Calculated properties

gas-phase dissociative electron attachment e⁻ + Mo(EtCp)(CO)(NO) → Mo(EtCp)(NO)⁻ + CO by B2GP-PLYP-D3(BJ)//ωB97X-D3(BJ) (remark: not checked against measurements; the double hybrid and the other functionals disagree; spin-contaminated) -> thermochemical reaction threshold ΔE(0 K) 1.78 eV
gas-phase electron-impact dissociative ionization AsHBr + e⁻ → H⁺ + AsBr + 2e⁻ by B2GP-PLYP-D3(BJ)//ωB97X-D3(BJ) (remark: not checked against measurements) -> thermochemical reaction threshold ΔE(0 K) 16.24 eV
dipolar dissociation (DD) channel e⁻ + InH2F → H⁻ + [InHF]⁺ + e⁻ (gas phase) by PBE0-D3(BJ)//ωB97X-D3(BJ) (remark: not checked against measurements) -> thermochemical reaction threshold ΔE(0 K) 9.93 eV
the gas-phase dissociative electron attachment e⁻ + SiF(OMe) → Si(OMe) + F⁻ by PBE0-D3(BJ)//ωB97X-D3(BJ) (remark: not checked against measurements) -> thermochemical reaction threshold ΔE(0 K) 3.08 eV
the gas-phase dissociative electron attachment e⁻ + SiMeCl3 → SiMeCl2⁻ + Cl by B2GP-PLYP-D3(BJ)//ωB97X-D3(BJ) (remark: not checked against measurements) -> thermochemical reaction threshold ΔE(0 K) 2.61 eV
O-atom loss on electron ionization of gaseous SnOF (products: SnF⁺ + O + 2 e⁻) by PBE0-D3(BJ)//ωB97X-D3(BJ) (remark: not checked against measurements) -> thermochemical reaction threshold ΔE(0 K) 10.69 eV
dissociative electron attachment to gas-phase CrO2F yielding CrOF⁻ + O by ωB97M-V//ωB97X-D3(BJ) (remark: not checked against measurements; unsure, as CCSD(T) disagrees; the double hybrid and the other functionals disagree) -> thermochemical reaction threshold ΔE(0 K) 2.65 eV
the gas-phase dissociative electron attachment e⁻ + iPrOH → CH3CHOH⁻ + CH3, parent molecule: isopropanol by ωB97M-V//ωB97X-D3(BJ) (remark: not checked against measurements) -> thermochemical reaction threshold ΔE(0 K) 3.95 eV
gas-phase dissociative electron attachment e⁻ + RuCpEt → RuCp⁻ + C2H5 by PBE0-D3(BJ)//ωB97X-D3(BJ) (remark: not checked against measurements; a ground state's spin is unsure) -> thermochemical reaction threshold ΔE(0 K) 2.49 eV
gas-phase negative ion formation via e⁻ + WClBr → WBr + Cl⁻ by B2GP-PLYP-D3(BJ)//ωB97X-D3(BJ) (remark: not checked against measurements; a ground state's spin is unsure) -> thermochemical reaction threshold ΔE(0 K) 1.07 eV
reaction GeCl2(NH2)2(g) + e⁻ → GeCl2(NH2)(g) + NH2⁺(g) + 2e⁻ by PBE0-D3(BJ)//ωB97X-D3(BJ) (remark: not checked against measurements) -> thermochemical reaction threshold ΔE(0 K) 14.57 eV
SiH3⁻ formation from gaseous AlH2(SiH3) by electron-induced ion-pair dissociation, leaving AlH2⁺ by B2GP-PLYP-D3(BJ)//ωB97X-D3(BJ) (remark: not checked against measurements) -> thermochemical reaction threshold ΔE(0 K) 8.73 eV
gas-phase dissociative ionization e⁻ + AsH2(tBu) → AsH2 + tBu⁺ + 2 e⁻ by B2GP-PLYP-D3(BJ)//ωB97X-D3(BJ) (remark: not checked against measurements) -> thermochemical reaction threshold ΔE(0 K) 9.09 eV
gas-phase DEA pathway from ZrO(OH)2 to the fragment anion OH⁻ and its neutral counterpart ZrO(OH) by r²SCAN-D4//ωB97X-D3(BJ) (remark: not checked against measurements) -> thermochemical reaction threshold ΔE(0 K) 3.48 eV
gas-phase dissociative electron attachment e⁻ + ZnMe(NMe2) → ZnMe + NMe2⁻ by ωB97M-V//ωB97X-D3(BJ) (remark: not checked against measurements) -> thermochemical reaction threshold ΔE(0 K) 2.48 eV
the gas-phase dissociative ionization e⁻ + Ir(SiH3)(CO) → Ir(CO)⁺ + SiH3 + 2 e⁻ by CCSD(T)//ωB97X-D3(BJ) (remark: not checked against measurements; includes a large, rough spin-orbit shift) -> thermochemical reaction threshold ΔE(0 K) 11.60 eV
gas-phase dissociative electron attachment e⁻ + Zr(MeCp)2Me → Zr(MeCp)Me⁻ + MeCp by B2GP-PLYP-D3(BJ)//ωB97X-D3(BJ) (remark: not checked against measurements; a ground state's spin is unsure) -> thermochemical reaction threshold ΔE(0 K) 4.52 eV
gas-phase dissociative electron attachment e⁻ + AlMe3(OH2) → AlMe2(OH2) + CH3⁻ by CCSD(T)//ωB97X-D3(BJ) (remark: not checked against measurements) -> thermochemical reaction threshold ΔE(0 K) 3.62 eV
gas-phase electron-impact dissociative ionization C2F2 + e⁻ → F⁺ + C2F + 2e⁻, parent molecule: difluoroacetylene by CCSD(T)//ωB97X-D3(BJ) -> thermochemical reaction threshold ΔE(0 K) 22.68 eV
dissociative electron attachment to gas-phase AlCl(SH) producing AlCl⁻ and SH by CCSD(T)//ωB97X-D3(BJ) (remark: not checked against measurements) -> thermochemical reaction threshold ΔE(0 K) 1.83 eV
gas-phase dissociative electron attachment e⁻ + AsH2Et → AsHEt + H⁻ by B2GP-PLYP-D3(BJ)//ωB97X-D3(BJ) (remark: not checked against measurements) -> thermochemical reaction threshold ΔE(0 K) 2.51 eV
dissociative electron attachment to gas-phase TiF2Cl yielding TiF2⁻ + Cl by CCSD(T)//ωB97X-D3(BJ) (remark: not checked against measurements) -> thermochemical reaction threshold ΔE(0 K) 3.78 eV
gas-phase negative ion formation via e⁻ + RuO2(OH) → RuO(OH) + O⁻ by B2GP-PLYP-D3(BJ)//ωB97X-D3(BJ) (remark: not checked against measurements; a ground state's spin is unsure) -> thermochemical reaction threshold ΔE(0 K) 3.69 eV
the gas-phase dissociative electron attachment e⁻ + SeOCl2 → SeCl2⁻ + O by PBE0-D3(BJ)//ωB97X-D3(BJ) (remark: not checked against measurements) -> thermochemical reaction threshold ΔE(0 K) 1.18 eV